Task: estimate the PBEsol on HSE06 geometries result for substitutional Sr on the Ga site in α-gallium(III) nitride (charge +1, spin 1, about Cs symmetry, nucleus: N with 3 Ga at 1.96 to 1.99 Å and 1 Sr at 2.34 Å, with the most spin, mean of 2 alike).
Answer: a_iso(¹⁴N) 7.62 MHz, axial part b of the ¹⁴N hyperfine interaction (A∥ = a_iso + 2b) 11.1 MHz, CQ(¹⁴N) 1.07 MHz and local spin population from Voronoi analysis 0.474 electrons

Q: What does PBEsol on HSE06 geometries give for substitutional O on the N site complexed with a B vacancy in h-boron nitride (at the measured lattice, charge 0, spin 1, about C2v symmetry, nucleus: N with 3 B at 1.44 to 1.46 Å, 2.37 Å from the atom with the most spin, mean of 2 alike)?
A: The a_iso(¹⁴N) is 6.51 MHz, the axial part b of the ¹⁴N hyperfine interaction (A∥ = a_iso + 2b) is 1.63 MHz, the CQ(¹⁴N) is 0.36 MHz and the local spin population from Voronoi analysis is 0.051 electrons.

Task: estimate the DD-PBE0 on HSE06 geometries result for C on N's site next to S on N's site in wurtzite AlN (space group P63mc) (charge +1, spin 1/2, about Cs symmetry, nucleus: N with 4 Al at 1.87 to 1.90 Å, 3.07 Å from the atom with the most spin, mean of 2 alike).
Answer: a_iso(¹⁴N) 5.14 MHz, axial part b of the ¹⁴N hyperfine interaction (A∥ = a_iso + 2b) 2.33 MHz, CQ(¹⁴N) -0.14 MHz and local spin population from Voronoi analysis 0.041 electrons

Task: estimate the PBEsol on HSE06 geometries result for substitutional B on the Si site complexed with substitutional Ti on the Si site in β-silicon nitride (space group No. 176) (charge 0, spin 1/2, about Cs symmetry, nucleus: N with 1 B at 1.57 Å and 2 Si at 1.73 Å, 2.55 Å from the atom with the most spin, mean of 2 alike).
Answer: a_iso(¹⁴N) 2.76 MHz, axial part b of the ¹⁴N hyperfine interaction (A∥ = a_iso + 2b) 2.70 MHz, CQ(¹⁴N) -2.16 MHz and local spin population from Voronoi analysis 0.050 electrons